Simulation summary

We ran r2SCAN+D3(BJ)-ATM on Ru2O3 (R-3c, no. 167) and found that its calculated Eg is 0.0 eV. When Lu2ScBiO6 (R3, no. 146) is calculated with DSH, the calculated Eg is 4.8 eV. When SnReS2Se2 (P-6m2, no. 187) is calculated with SCAN+rVV10, the calculated Eg is 0.0 eV. We ran HISS+SOC on RbCaSbCl6 (P312) and found that its calculated Eg is 4.5 eV.